First-principles data

formula  system  theory  remark  result
hydroxylated α-Al2O3(0001) termination with 15.3 μ-OH/nm²  surface O atom (bonded to H and 2 Al, and to Ru of the adsorbate; donating 2 H bonds to O; 0.1 Å above the adsorbate-free surface's top heavy atom) beside the adsorbed product of the step Ru(dmbd)(CO)3 → Ru(dmbd)(CO)2* + CO (dmbd = 2,3-dimethylbutadiene), at a coverage of 0.73/nm²  r2SCAN+rVV10  the product may have lower forms  bond length O-H 0.98 Å; shortest bond length O-Al 1.88 Å; longest bond length O-Al 2.05 Å; bond length O-Ru (to the adsorbate) 2.33 Å; shortest hydrogen-bond length from H to its acceptor (donated to O) 2.04 Å
α-cristobalite SiO2 (101) with silanol number α_OH = 4.9 nm⁻² (single silanols)  O atom (in C2H8HfInO3; bonded to H, Hf and In) of the adsorbed product of the step Hf-O-H* + InMe3 → Hf-O-InMe2* + CH4 (earlier: HfCl4 binds at O-H and loses Cl as HCl, then H2O replaces the grafted group's Cl with OH, releasing HCl (three times)), at a coverage of 0.61/nm²  r2SCAN+rVV10  the product may have lower forms  bond length O-H 0.96 Å; bond length O-Hf 2.03 Å; bond length O-In 2.35 Å; height above the adsorbate-free surface's top heavy atom 2.7 Å